Simulation summary

CdHgSeTe (space group P3m1), neutral Hg vacancy, 36-atom cell; DFT (r2SCAN); average outward displacement of the defect's nearest neighbors: -0.147 Å; largest atomic shift in the host crystal: 0.294 Å
monoclinic LiYO2 (space group P21/c), neutral Li-on-Y antisite, 32-atom cell; DFT-PBE; average outward displacement of the defect's nearest neighbors: 0.119 Å; largest atomic shift in the host crystal: 0.492 Å
Na₃Cl₂Br (space group I4/mmm), neutral Cl vacancy (VCl), simulation box of 30 atoms; DFT (r2SCAN); average outward displacement of the defect's nearest neighbors: 0.007 Å; largest atomic shift in the host crystal: 0.026 Å
SnPt₂Te₆ (space group P3̄m1), neutral Sn vacancy (VSn), simulation box of 36 atoms; DFT-PBE; average outward displacement of the defect's nearest neighbors: -0.159 Å; largest atomic shift in the host crystal: 0.237 Å
TaSiC2 (space group P3m1), neutral C vacancy (next to 4 Ta), 32-atom cell; DFT-PBE; average outward displacement of the defect's nearest neighbors: -0.195 Å; largest atomic shift in the host crystal: 0.271 Å
ordered W₀.₇₅Mo₀.₂₅O₃ (space group P4), neutral W vacancy (VW) (site 3 of 3), simulation box of 32 atoms; DFT-PBEsol; average outward displacement of the defect's nearest neighbors: -0.417 Å; largest atomic shift in the host crystal: 1.756 Å
ordered In₀.₅Al₀.₅N (space group P3m1), neutral N vacancy (VN) (next to 1 Al and 3 In), simulation box of 36 atoms; DFT-PBE; average outward displacement of the defect's nearest neighbors: -0.061 Å; largest atomic shift in the host crystal: 0.251 Å
MgZnGe2O6 (space group R3), neutral Zn-on-Ge antisite (site 1 of 2), 40-atom cell; DFT-PBEsol; average outward displacement of the defect's nearest neighbors: 0.090 Å; largest atomic shift in the host crystal: 0.138 Å
ordered Mg₀.₅Zn₀.₅O (space group P3m1), neutral O vacancy (VO) (site 2 of 8), simulation box of 48 atoms; DFT (LDA); average outward displacement of the defect's nearest neighbors: -0.241 Å; largest atomic shift in the host crystal: 0.343 Å
ordered Si₀.₅Ge₀.₅ (space group P3m1), neutral Ge-on-Si antisite defect (GeSi), simulation box of 36 atoms; DFT (LDA); average outward displacement of the defect's nearest neighbors: 0.036 Å; largest atomic shift in the host crystal: 0.042 Å
In6GaAlN8 (space group P3m1), neutral In vacancy (site 2 of 2), 32-atom cell; DFT-PBEsol; average outward displacement of the defect's nearest neighbors: 0.200 Å; largest atomic shift in the host crystal: 0.275 Å
GeSi7 (space group P3m1), neutral Si vacancy (site 3 of 7), 32-atom cell; DFT-PBEsol; average outward displacement of the defect's nearest neighbors: 0.370 Å; largest atomic shift in the host crystal: 0.673 Å